Computed values

According to r2SCAN molecular dynamics, one impact of a neutral 50 eV Ar atom on Si(100)-(2×1), with one Br on each dimer atom (incident at 75° from the normal, on a line that passes 1.18 Å from Br 2.1 Å above the top and 0.66 Å from Br 2.1 Å above the top, slab at 0 K, depths below the host's highest atom, negative above it) (remark: one trajectory, not a mean) has a gain in potential energy (at 0.8 fs) of -0.02 eV, a gain in potential energy (at 5 fs) of -0.02 eV, a gain in potential energy (at 9.2 fs) of -0.02 eV, a gain in potential energy (at 13.4 fs) of -0.03 eV, a gain in potential energy (at 17.6 fs) of -0.03 eV and a gain in potential energy (at 21.7 fs) of -0.02 eV.

At the HSE06 on r2SCAN geometries level, an O atom (bonded to 1 In, 1 Ga and 1 Zn; 3.41 Å from the defect) at an O vacancy holding two H (charge +2; as one H on metal and a hydroxyl; the missing O was bonded to 1 In, 1 Ga and 1 Zn; nearest metals Ga at 2.0 Å, In at 2.2 Å, Zn at 2.2 Å, Ga at 3.2 Å and Ga at 3.8 Å) in a-In–Ga–Zn–O with cation ratio In:Ga:Zn = 1:4:1 (remark: such values missed their lab check; a learned potential made the glass) shows a quadrupole coupling C_Q of ¹⁷O of 6.21 MHz.

At the PBEsol ΔSCF on r2SCAN+rVV10 geometries level, a C atom (bonded to 2 H, C and S) of intact adsorbed EtSH on HfO$_{2}$(001) (monoclinic, fluorinated, bridging F: 7.6 nm⁻²) (adsorbed at an areal density of 0.95/nm²) (remark: its lab check passed, but had no case like this; one of several forms of this termination; the surface is metastable, as it has a lower form) shows a core-level C 1s binding energy (from the vacuum level of the adsorbate-free surface, calibrated to one measured line) of 291.17 eV.

At the ωB97X-D3(BJ) level, gaseous ScCl2(NiPr2)⁻ (doublet, anion of: dichloro(diisopropylamido)scandium) shows a Sc-Cl distance (center to ligand) of 2.427 Å, a Sc-N distance of 2.077 Å, a Cl-Sc-Cl angle of 123 degrees, a smallest Cl-Sc-N angle of 118 degrees and a largest Cl-Sc-N angle of 120 degrees.

At the HSE06 on r2SCAN geometries level, a Ga atom (bonded to 5 O at 1.84 to 2.04 Å) in amorphous InGaO_x (In/Ga = 1/1) (non-defective cell, melt-quench realization 7) (remark: such values missed their lab check; a learned potential made the glass) shows a quadrupole coupling C_Q of ⁷¹Ga of 7.7 MHz.

According to RPBE//r2SCAN+rVV10, the reaction OH(surface) + HF(g) → F(surface) + H2O(g) on hydroxylated MgO(111), with 13.1 bridging OH per nm², after replacing 13.1 OH per nm² by F (0.92 nm² cell) (remark: not checked against measurements) has a mean reaction energy (from zero up to this coverage) of -0.77 eV and a mean reaction energy (from 9.8 per nm² up to this coverage) of -0.52 eV.

At the TASK on r2SCAN geometries level, InSb (F-43m) with Bi on 1.56% of the Sb sites (2.3×10²⁰ cm⁻³) (periodic array of neutral dopants, at the undoped r2SCAN+rVV10 lattice, no spin-orbit coupling) (remark: not checked against measurements) shows a number of free carriers per dopant in the host's bands of 0.00.

At the r2SCAN+rVV10 level, the band of the bend of OH bonded to Si (mixed with the skeletal bend at CH bonded to two C and Hf; the lower in wavenumber of 2 such; one mode per cell) at the reacting site after the step O-H* + Hf(MeCp)2Me(OMe) → O-Hf(MeCp)2(OMe)* + CH4 on α-cristobalite SiO2(101) with 4.9 single silanols per nm² (1.6 nm² cell) (remark: such values missed their lab check in r2SCAN+rVV10; the product may have lower forms) shows a harmonic wavenumber of 874 cm-1.

According to r2SCAN+rVV10, an F atom (bonded to Zn of the surface) of intact adsorbed ClF3 on hydroxylated wz-ZnO(0001) (5.6 μ-OH nm⁻²) (adsorbed at an areal density of 0.92/nm²) (remark: the slab has an unscreened polarization field; partly dissociated, with a bond stretched by over 18%; at best metastable, as a reacted form is lower; a bond of the surface opens) has a bond length F-Zn (to the surface) of 2.05 Å and a height above the adsorbate-free surface's top heavy atom of 0.5 Å.

According to HSE06 on r2SCAN geometries, a Zn atom (bonded to 4 O; 2.70 Å from the defect) at interstitial H (charge -1; as H on metal; nearest metals Zn at 1.6 Å, In at 2.0 Å, In at 2.7 Å, Zn at 2.7 Å and Zn at 2.8 Å) in amorphous InZnO_x (In/Zn = 1/1) (remark: such values missed their lab check; a learned potential made the glass; usually not the lowest form at this charge; includes a lasting rearrangement of the glass) has a quadrupole coupling C_Q of ⁶⁷Zn of 33.3 MHz.

According to r2SCAN meta-GGA, ZnS (zinc(II) sulfide) (P6$_{3}$mc) (wurtzite phase, under uniaxial tensile stress in the [10-10] direction) has a volume change (at 15% tensile strain) of 7.0 %, a volume change (at 15.4% tensile strain) of 7.4 %, a volume change (at 15.8% tensile strain) of 7.6 %, a volume change (at 17.5% tensile strain) of 9.1 % and a volume change (at 20% tensile strain) of 14.2 %.

At the HSE06 hybrid DFT level, the (La$_{\mathrm{Zr}}$ + V$_{\mathrm{O}}$) complex in monoclinic zirconium oxide (charge 0, spin 1/2, on the O site with 3 Zr at a mean 2.09 Å, about C1 symmetry, nucleus: O with 4 Zr at 2.09 to 2.28 Å, 2.09 Å from the atom with the most spin) shows a net p spin on the atom (in its PAW sphere) of 0.005 electrons.

At the optB88-vdW//rev-vdW-DF2 level, the decomposition of adsorbed MoBr$_{3}$ to adsorbed MoBr$_{2}$ and adsorbed Br on the silicon-terminated (10-11) face of hexagonal MoSi$_{2}$ (remark: the same calculation in rev-vdW-DF2 missed its lab check; the surface itself rearranges) shows an activation barrier from the adsorbed reactant of 0.45 eV.

According to r2SCAN+rVV10, an O vacancy near the interface of SiO$_{2}$ on Si$_{0.75}$Ge$_{0.25}$(001) strained to Si (5.7 Å into the amorphous SiO2 from interface 1, total charge 0, reaction: Si-Si + HCl → Si-Cl + H-Si) (remark: one path at one site in one model; an end point may not be fully relaxed; may include a change elsewhere in the stack; the reactants have a lower arrangement; not checked against measurements) has an energy of the initial state relative to the neutral site alone and HCl in the gas of -0.23 eV.

At the DFT (PBEsol) level, wurtzite AlN with O on 6.25% of the anion sites and compensating vacancies on 2.08% of the cation sites ((0001) film at +1% biaxial strain, Al47N45O3 cell, lowest unconstrained path found for polarization reversal in 48 formula units) (remark: not checked against measurements) shows a switching barrier of 77.2 meV per formula unit.

At the r2SCAN with HSE06 band edges level, the La$_{\mathrm{Al}}$ defect in InAl$_{3}$P$_{4}$ (P-43m) (atomically ordered alloy) (remark: less sure for a partly filled d or f shell; the host's gap may be too narrow) shows a transition level above valence band (+1/0) of 0.22 eV and a transition level below conduction band (+1/0) of 2.18 eV.

According to HSE06 hybrid DFT, the (Mn$_{\mathrm{Ga}}$ + S$_{\mathrm{N}}$) complex in wurtzite gallium mononitride (P6$_{3}$mc) (M$_{tot}$ = 4 μ_B at q = +1, M$_{tot}$ = 5 μ_B at q = 0, metastable state at q = +1) (remark: the carrier changes its orbital on the way; such barriers missed their lab check, and real ones can be far lower) has a classical capture barrier from the configuration-coordinate curves (electron capture at charge +1) of 0.59 eV, a Marcus capture barrier (electron capture at charge +1) of 0.64 eV and a Marcus capture barrier (hole capture at charge 0) of 0.08 eV.

At the r2SCAN on HSE06 geometries level, the (O$_{\mathrm{P}}$ + O$_{\mathrm{P}}$) complex in zinc blende indium monophosphide (F-43m) (Q = +1, S = 1/2, point group ~Cs) (remark: this charge is never the stable one) shows a net spin on all the In atoms of 0.45 electrons, a net spin on all the O atoms of 0.14 electrons and a net spin on all the P atoms of 0.41 electrons.

At the HSE06 hybrid DFT level, Au on Si's site in 3C-SiC (F-43m) (3C polytype, charge 0, spin 3/2, about Td symmetry, nucleus: Si with 4 C at 1.89 Å, 4.36 Å from the atom with the most spin, mean of 6 alike) shows a net spin on the atom (in its Voronoi cell) of 0.001 electrons.

At the detailed balance with unit sticking on optB88-vdW//rev-vdW-DF2 level, a SiF$_{3}$CH$_{3}$ surface species on NiSi(010) with Ni and Si in the outermost layer (axis lengths b < a < c) (remark: the same calculation in rev-vdW-DF2 missed its lab check on binding energies) shows a log10 of the desorption rate constant in s⁻¹ (200 °C) of 12.1, a log10 of the desorption rate constant in s⁻¹ (300 °C) of 12.6 and a log10 of the desorption rate constant in s⁻¹ (400 °C) of 12.9.

According to harmonic transition-state theory on optB88-vdW//rev-vdW-DF2, the reaction Ta(CH3)2(NH)Cl2* → Ta(CH3)2NCl2* + H* on N-terminated ε-TaN(10-11) (remark: the same calculation in rev-vdW-DF2 missed its lab check on barriers; the barrier may be far too high, as the path may not begin at the reactant's lowest pose) has a log10 of the forward rate constant in s⁻¹ (200 °C) of 6.0, a log10 of the forward rate constant in s⁻¹ (300 °C) of 7.5 and a log10 of the forward rate constant in s⁻¹ (400 °C) of 8.5.

At the r2SCAN+rVV10 level, tetragonal Hf$_{0.5}$Zr$_{0.5}$O$_{2}$ (P42/nmc) whose cation sites are 3.12% Al and 3.12% Sc and whose O sites are 1.56% vacant for charge compensation (no applied stress, one SQS realization with cell contents Hf$_{15}$Zr$_{15}$AlScO$_{63}$) (remark: this method missed its lab check) shows an energy relative to the polar Pca21 phase of 20.1 meV per formula unit.

According to r2SCAN meta-GGA, an O atom (bonded to 2 Ga and 1 Zn at 1.85 to 2.02 Å) in amorphous Ga-Zn oxide (Ga:Zn = 2:1) (defect-free, quenched sample 6) (remark: such values missed their lab check; a learned potential made the glass) has a quadrupole coupling C_Q of ¹⁷O of 5.31 MHz and a field-gradient asymmetry η of 0.69.

At the TASK level, a germanium monovacancy near the interface of SiO$_{2}$ with the (001) face of germanium (0.8 Å into the Ge from interface 1, at a site bonded to 2 Ge + 2 O) (remark: one site in one model; a metastable level in HSE06; the defect moves or rebonds away from this site; a nearby site is lower; a lower state of another sort isn't counted; includes a wider rearrangement of the stack; not converged with the cell's size; the same calculation in HSE06 missed its lab check) shows a transition level above valence band of Ge (-2/-3) of 0.26 eV.

According to ωB97M-V//r2SCAN+rVV10, the etch reaction LaCl3(s) + HCOOH(g) → LaCl2(HCOO)(g) + HCl(g) of bulk LaCl3 (P63/m) (remark: only r2SCAN+rVV10 has a lab check's verdict) has an overall reaction energy per atom removed of 3.52 eV.

At the r2SCAN+rVV10 level, one Ar atom on free-standing graphene with a 16-atom hole (four rings, fused as in pyrene) whose 10 rim atoms are replaced by O (remark: r2SCAN+rVV10 missed its lab check on the few such cases measured) shows an adsorption energy (in its physisorption well, negative if bound) of -0.080 eV.

At the r2SCAN+rVV10 level, one Br atom on a free-standing trigonal prismatic (1H) MoS$_{2}$ monolayer with one top-plane S atom removed (remark: r2SCAN+rVV10 missed the one such barrier measured; bonds of the sheet break open) shows an energy relative to the free atom (at the transition state for passing through) of 5.49 eV, an energy relative to ½ Br2 (at the transition state for passing through) of 6.64 eV and an energy relative to an adatom on the pristine sheet (at the transition state for passing through) of 6.20 eV.

At the r2SCAN on HSE06 geometries level, N on O's site next to Sr on La's site in hexagonal La2O3 (P-3m1) (charge +3, spin 1/2, on the O site with 4 La at a mean 2.39 Å, about C1 symmetry) shows a net spin on all the La atoms of 0.02 electrons, a net spin on all the N atoms of 0.56 electrons, a net spin on all the O atoms of 0.41 electrons and a net spin on all the Sr atoms of 0.00 electrons.

At the harmonic transition-state theory on RPBE//rev-vdW-DF2 level, the reaction Ir(MeCp)(cod)* → Ir(cod)* + (MeCp)* on Ir(111) precovered with 5.6 CO per nm² (1.61 nm² cell, cod: 1,5-cyclooctadiene) (remark: DFT didn't follow the whole path; may be too fast, as any rise to the separated fragments isn't counted; the reactant is unbound in this method, so this means little) shows a log10 of the forward rate constant in s⁻¹ (200 °C) of -7.4, a log10 of the forward rate constant in s⁻¹ (300 °C) of -3.9 and a log10 of the forward rate constant in s⁻¹ (400 °C) of -1.5.

According to RPBE//rev-vdW-DF2, SiH$_{3}$SiH$_{2}$SiH$_{2}$/iPr-amd-covered CoSi$_{2}$(111) (Si-terminated, 1.3 iPr-amd/nm²) (1.49 nm² cell, iPr-amd: N,N'-diisopropylacetamidinate) (remark: the same calculation in rev-vdW-DF2 missed its lab check on clean surfaces) has a formation energy (against SiH4(g) and H2(g)) of 1.12 eV.

At the harmonic transition-state theory on RPBE//rev-vdW-DF2 level, the reaction Ti(CH3CH(CH2)O)* → Ti* + CH3CH(CH2)O* on Si/Ti-terminated Ti5Si3(0001) (remark: the barrier may be too low, as DFT didn't follow the whole path) shows a log10 of the forward rate constant in s⁻¹ (200 °C) of -0.4, a log10 of the forward rate constant in s⁻¹ (300 °C) of 1.9 and a log10 of the forward rate constant in s⁻¹ (400 °C) of 3.5.

According to optB88-vdW//rev-vdW-DF2, the decomposition of surface-bound SiH$_{2}$I$_{2}$ to surface-bound SiH$_{2}$I and I on Si-terminated PtSi(011) (b < a < c) bearing an F precoverage of 5.1 per nm² (surface cell area 1.58 nm²) (remark: the same calculation in rev-vdW-DF2 missed its lab check on clean surfaces' barriers; the barrier may be too high, as the path starts above the reactants' lowest state; the surface itself rearranges; the layer rearranges into a higher form than its reference, and a lower one may exist; it binds differently on the clean surface) has an energy of the transition state less that on the clean surface, both relative to the gas of 0.96 eV.